Computed values

Within RPBE, diffusion of C along the Σ11 (113)[1-10] symmetric tilt GB in fcc Ir (remark: the same calculation in r2SCAN missed its lab check) is found to have an activation energy including any defect formation (along [1-10]) of 0.95 eV, an activation energy including any defect formation (along [33-2]) of 1.07 eV, an activation energy in the easiest direction minus the bulk's of -0.54 eV and an activation energy in the easiest direction minus the bulk's, plus the segregation energy of -1.04 eV.

Within r²SCAN, Re diffusion in bulk Ru (remark: this method missed its lab check) is found to have an activation energy including any defect formation of 5.30 eV.

Within RPBE, N diffusion along the Σ5 (001) twist grain boundary in fcc Rh (remark: the same calculation in r2SCAN missed its lab check) is found to have an activation energy including any defect formation (along [310]) of 1.10 eV, an activation energy including any defect formation (along [-130]) of 0.94 eV, an activation energy in the easiest direction minus the bulk's of -0.19 eV and an activation energy in the easiest direction minus the bulk's, plus the segregation energy of -1.12 eV.

Within PBEsol, diffusion of S along the coincidence interface between Ir(111) and Ti-terminated TiN(111) (matched at 16:13 surface cells, rotated by 13.9°, TiN strained by 0.8% and 0.8%) (remark: the same calculation in r2SCAN missed its lab check; an idealized interface) is found to have an activation energy including any defect formation (along [-101]) of 3.20 eV, an activation energy including any defect formation (along [1-21]) of 3.20 eV, an activation energy in the easiest direction minus the bulk's of 0.19 eV and an activation energy in the easiest direction minus the bulk's, plus the segregation energy of -0.89 eV.